{"compound": "orthorhombic calcium titanate", "space_group": "Pnma", "system": "temperature: 300", "experiment": "thermal conductivity = 0.0439 W/(cm K), or 4.39 W/(m K) (335.2 K)", "method": "Boltzmann equation in PBEsol", "average lattice thermal conductivity at 300 K from the Boltzmann transport equation (PBEsol) [W/mK]": 3.27, "smallest eigenvalue of κ_lat (PBEsol, phonon BTE, T = 300 K) [W/mK]": 3.14, "κ_L,max/κ_L,min at 300 K from the PBEsol phonon BTE": 1.11, "phonon ⟨Γ/ω⟩ at 300 K (PBEsol, BTE) [%]": 5.65, "relative contribution of phonon coherences to the lattice thermal conductivity at 300 K (BTE, PBEsol) [%]": 38.30}
{"compound": "BeCdSe2", "space_group": "I-42d", "system": "temperature: 300", "method": "Boltzmann equation in PBEsol", "average lattice thermal conductivity at 300 K from the Boltzmann transport equation (PBEsol) [W/mK]": 7.57, "smallest eigenvalue of κ_lat (PBEsol, phonon BTE, T = 300 K) [W/mK]": 6.56, "κ_L,max/κ_L,min at 300 K from the PBEsol phonon BTE": 1.23, "phonon ⟨Γ/ω⟩ at 300 K (PBEsol, BTE) [%]": 0.83, "relative contribution of phonon coherences to the lattice thermal conductivity at 300 K (BTE, PBEsol) [%]": 1.46}
{"compound": "chalcopyrite AgGaS2", "space_group": "I-42d", "system": "temperature: 300", "experiment": "thermal conductivity = 0.015 W/(cm K) (chalcopyrite)", "method": "Boltzmann equation in PBEsol", "average lattice thermal conductivity at 300 K from the Boltzmann transport equation (PBEsol) [W/mK]": 1.37, "smallest eigenvalue of κ_lat (PBEsol, phonon BTE, T = 300 K) [W/mK]": 1.26, "κ_L,max/κ_L,min at 300 K from the PBEsol phonon BTE": 1.13, "phonon ⟨Γ/ω⟩ at 300 K (PBEsol, BTE) [%]": 2.64, "relative contribution of phonon coherences to the lattice thermal conductivity at 300 K (BTE, PBEsol) [%]": 8.28}
{"compound": "CuBe2GaTe4", "space_group": "I-42m", "system": "temperature: 300", "method": "Boltzmann equation in PBEsol", "average lattice thermal conductivity at 300 K from the Boltzmann transport equation (PBEsol) [W/mK]": 21.37, "smallest eigenvalue of κ_lat (PBEsol, phonon BTE, T = 300 K) [W/mK]": 18.87, "κ_L,max/κ_L,min at 300 K from the PBEsol phonon BTE": 1.20, "phonon ⟨Γ/ω⟩ at 300 K (PBEsol, BTE) [%]": 0.66, "relative contribution of phonon coherences to the lattice thermal conductivity at 300 K (BTE, PBEsol) [%]": 0.44}